| crystal | symmetry | system | functional | remark | result |
|---|---|---|---|---|---|
| K4Ru2OCl10 | #139 | Se_Cl center (1-fold site), 1 in 20 | HSE | - | substitution energy 0.8 eV |
| Fe8Co2Si | C2/m | (100) surface, 13.7 Å film | HSE | - | DOS near EF (about ±0.2 eV) 0.256 states/eV per atom; DOS spin polarization near EF -9.55 %; maximum site-projected spin moment 3.234 Bohr magnetons |
| KAsS3 | #4 | V_K^× center, 30-atom cell | SG4 | - | calculated largest energy gap near the Fermi level 1.764 eV; calculated highest occupied to lowest unoccupied eigenvalue gap 0.000 eV |
| Li2Cu2TeO6 | #12 | V_Cu^× center, 33-atom cell | r2SCAN+D3(BJ)-ATM | - | total magnetic moment per cell 1 Bohr magnetons; maximum site-projected spin moment 0.666 Bohr magnetons |
| Ta3B2As | #194 | As_B^× center, 36-atom cell | r²SCAN | - | DOS near EF (about ±0.4 eV) 0.220 states/eV per atom |
| CdHgZnTe3 | #156 | In_Zn center (site 2 of 2), 1 in 8 | MS-B86bl | - | calculated highest occupied to lowest unoccupied eigenvalue gap 0.000 eV |
| BaAlP2O8 | #164 | Te_P center, 25% Te | GGA-PBEsol | - | DOS near EF (about ±0.4 eV) 0.379 states/eV per atom |
| TiNbIr2Co2 | #38 | - | SOGGA | doubtful: it includes the strain energy of another functional's geometry | ΔE_mix vs. P63/mmc NbIrCo and P63/mmc TiIrCo -4.799 meV atom⁻¹ |